Calculated properties

compound & case & theory & remark & bond length Al-C [Å] & shortest bond length Al-O (to the surface) [Å] & longest bond length Al-O (to the surface) [Å] & height above the adsorbate-free surface's top heavy atom [Å] \\
\hline
pristine anatase TiO₂(101) & Al atom (in CH3Al; bonded to C, and to 3 O of the surface) of the adsorbed product of the step AlMe2* → AlMe* + Me* (earlier: AlMe3 monomer dissociates at its bond to Me), coverage = 0.86/nm2 & r²SCAN+rVV10 & the product may have lower forms & 1.95 & 1.78 & 1.86 & 0.5 \\